First-principles data

[SCAN] H2CdO2 (space group P-3m1, #164), substitutional Ag impurity at the Cd site, under +1% of biaxial strain in the (0001) plane (on the ordered crystal's own axes), 1 in 6 (remark: doubtful: it includes the strain energy of another functional's geometry): ΔE_sub = 2.97 eV
[hybrid DFT (HSE06)] Hg2Zn3S4Se (space group R3m), (11-20) surface, 5.9 Å film: calculated smallest valence-to-conduction band gap at the same k-point = 2.649 eV